Calculations on the gas-phase dissociative electron attachment e⁻ + HfCl2(NEtMe) → HfCl2⁻ + NEtMe with r²SCAN-D4//ωB97X-D3(BJ) (remark: not checked against measurements) yield a reaction threshold energy from thermochemistry at 0 K of 2.89 eV.
Calculations on the band of the Ru-Mo stretch of Mo bonded to five F and three Ru (mixed with the skeletal bend at Mo bonded to five F and three Ru; motion of the slab's own bonds; one mode per cell) at the reacting site after the step MoF6 → MoF5* + F* on pristine Ru(0001) slab (1.0 nm² cell) with DFT (PBEsol) (remark: not checked against measurements; the product may have lower forms) yield an infrared band strength per cell for out-of-plane polarisation of 2.0 km/mol.
Calculations on a bilayer van der Waals heterostructure of PtSe2 on GaSe in the antiparallel AbbA CbA configuration (sites lettered from the bottom, anions in capitals, strained to a common lattice) with rev-vdW-DF2 (remark: not checked against measurements) yield an electrostatic potential of the top vacuum region relative to the bottom one of -221.7 mV, an interlayer shear mode (SM) frequency for rigid layers of 16.6 cm⁻¹ and a layer-breathing phonon frequency with the layers treated as rigid of 23.1 cm⁻¹.
Calculations on an O atom (of a hydroxyl; neighbours Ga at 1.94 Å (which has 4 O), Zn at 2.07 Å (4 O), Zn at 2.44 Å (5 O); H at 0.990 Å; 0.99 Å from the defect) at interstitial H (charge -1; as a hydroxyl; nearest metals Ga at 2.4 Å, Ga at 2.5 Å, Zn at 2.5 Å, Zn at 3.2 Å and In at 3.4 Å) in reduced-density amorphous InGaZnO4 (ρ = 4.75 g cm⁻³) with LAK on r²SCAN geometries (remark: such values missed their lab check; a learned potential made the glass; metals trap two of the electrons, and in HSE06 such forms are almost never as stable as charge +1; includes a lasting rearrangement of the glass) yield a ¹⁷O quadrupolar coupling constant C_Q of -4.67 MHz and an asymmetry ηQ of the quadrupole coupling tensor of 0.77.
Calculations on the reaction BN* → B* + N* on Co/Si-terminated CoSi(100) with RPBE//rev-vdW-DF2 (remark: the saddle has no imaginary mode on a rigid slab) yield an activation energy from the adsorbed reactant of 1.83 eV.
Calculations on a Si atom (in C6H15NSi; bonded to 2 H and N, and to 3 W of the surface) of reacted SiH3(NiPr2) (split into C6H16NSi (on W) and H (on W)) on pristine tungsten (110) substrate (coverage 0.88 per nm²) with PBEsol ΔSCF on r²SCAN+rVV10 geometries (remark: its lab check passed, but had no case like this; other products may be lower) yield an EB(Si 2p3/2) (EF = 0, calibrated to one experimental line) of 100.41 eV.
With DFT (PBEsol), we obtain for Mg at the Σ3 symmetric tilt boundary with (112) boundary plane and [1-10] tilt axis in fcc Al (one solute atom per 0.78 nm²) (remark: only its sign in r2SCAN was checked against measurements) a Δ(2γ_int) per solute atom in the Rice-Wang model, solute at its most stable site on either fracture surface (negative = embrittling) of -0.17 eV.
Calculations on the reaction MoOCl4 → MoOCl3* + Cl* on bare Ir(111) (1.02 nm² cell, gas at 10 Pa) with transition-state theory on rev-vdW-DF2//r²SCAN+rVV10 (remark: this method missed its lab check on sticking probabilities; a lower, reacted state exists; other bonds change too; the adsorbed molecule has a nearly broken bond; the product can fall back, so it assumes a further step that takes 1 s) yield a log10 of the net turnover frequency in s⁻¹ at 150 °C, neglecting competing reactions of 2.0, a log10 of the net turnover frequency in s⁻¹ at 250 °C, neglecting competing reactions of 1.7, a log10 of the net turnover frequency in s⁻¹ at 350 °C, neglecting competing reactions of 1.5 and a log10 of the net turnover frequency in s⁻¹ at 450 °C, neglecting competing reactions of 1.3.
Calculations on slip by 1/2[1-10] on (111) in CoSi2 [Fm-3m] (between atomic planes 0.77 Å apart, between its closer planes) with PBEsol on r²SCAN geometries (remark: not checked against measurements) yield a γ_usf, relaxed parallel as well as perpendicular to the slip plane of 2428 mJ/m².
With rev-vdW-DF2, we obtain for atomic Cl on the Si-terminated tetragonal WSi2(112) surface (1.2 Cl atoms/nm², most stable site) a Cl vibrational frequency (lowest of three modes, frozen lattice) of 72 cm⁻¹, a middle of three vibrational eigenfrequencies with only the Cl atom free to move of 82 cm⁻¹ and a highest of the three Cl normal-mode frequencies in a rigid host of 315 cm⁻¹.
Calculations on the gas-phase dissociation YCl2(OEt)⁻ → YCl2 + OEt⁻ with ωB97M-V//ωB97X-D3(BJ) (remark: not checked against measurements) yield a fragmentation energy at 0 K of 4.49 eV.
Calculations on a single gas-phase pair of neutral Se and Lu atoms (lowest electronic state found, relative to the separate atoms) with scalar-relativistic Hartree-Fock (remark: not checked against measurements) yield a pair potential V(r) at r = 0.35 Å of 8341.9 eV, a pair potential V(r) at r = 0.4 Å of 5646.8 eV, a pair potential V(r) at r = 0.45 Å of 3963.8 eV, a pair potential V(r) at r = 0.5 Å of 2854.5 eV, a pair potential V(r) at r = 0.6 Å of 1521.0 eV and a pair potential V(r) at r = 0.7 Å of 837.5 eV.